Simulation summary

r²SCAN with HSE06 band edges predicts that a cerium atom occupying a tin lattice site in rutile tin(IV) oxide (in the growth regime where the defect forms most readily) has a formation energy in the 0 charge state with the Fermi level at the valence band maximum of 1.42 eV.

r²SCAN with HSE06 band edges predicts that antisite arsenic on the aluminum sublattice in CuPt-ordered Ga0.5Al0.5As (space group R3m, No. 160) (in the growth regime where the defect forms most readily) has a formation energy in the +2 charge state with the Fermi level at the valence band maximum of 0.22 eV, a formation energy in the +1 charge state with the Fermi level at the valence band maximum of 0.76 eV, a formation energy in the 0 charge state with the Fermi level at the valence band maximum of 1.73 eV, a formation energy in the -1 charge state with the Fermi level at the valence band maximum of 3.63 eV and a formation energy in the -2 charge state with the Fermi level at the valence band maximum of 5.69 eV.

r²SCAN+rVV10 with HSE06 band edges gives Se on S's site in Sr4SeS3 (space group C2/m) (site 2d at 0 0.5 0.5, in the growth that favours it most) a formation energy in the +1 charge state with the Fermi level at the valence band maximum of 0.00 eV and a formation energy in the 0 charge state with the Fermi level at the valence band maximum of 0.01 eV.

r²SCAN with HSE06 band edges gives a boron atom occupying a germanium lattice site in Al2GeSe (space group I-42d, No. 122) (in the growth regime where the defect forms most readily) a formation energy in the 0 charge state with the Fermi level at the valence band maximum of 1.80 eV and a formation energy in the -1 charge state with the Fermi level at the valence band maximum of 1.85 eV.